DFT results

Task: estimate the PET-OMat-S (machine-learned potential) result for GaAl₃B₂N₆ [P3m1, No. 156].
Answer: incompressibility 217 GPa